CePtCl6 in C2/m
functional: r²SCAN shifted to the HSE06 gap + spin-orbit coupling
calculated onset energy in excess of the band gap E_g: 0.01 eV
threshold energy for direct absorption of 10 per micrometer: 2.12 eV
direct absorption coefficient at 589 nm: 9.3 per μm
theoretical maximum power conversion efficiency of a 0.5 μm thick solar cell from direct absorption: 27.8 %

Hf3N4 in R-3m
functional: r²SCAN shifted to the HSE06 gap
calculated onset energy in excess of the band gap E_g: 0.72 eV
threshold energy for direct absorption of 10 per micrometer: 3.62 eV
direct absorption coefficient at 589 nm: 0.00 per μm
theoretical maximum power conversion efficiency of a 0.5 μm thick solar cell from direct absorption: 6.2 %

NaBaNbSe4 in P2_1/m
functional: r²SCAN+rVV10 shifted to the HSE06 gap
calculated onset energy in excess of the band gap E_g: 0.30 eV
threshold energy for direct absorption of 10 per micrometer: 2.74 eV
direct absorption coefficient at 589 nm: 0.00 per μm
theoretical maximum power conversion efficiency of a 0.5 μm thick solar cell from direct absorption: 11.1 %

Cu2MgRh4S8 in R-3m
functional: r²SCAN shifted to the HSE06 gap
calculated onset energy in excess of the band gap E_g: 0.37 eV
threshold energy for direct absorption of 10 per micrometer: 1.70 eV
direct absorption coefficient at 589 nm: 25 per μm
theoretical maximum power conversion efficiency of a 0.5 μm thick solar cell from direct absorption: 22.8 %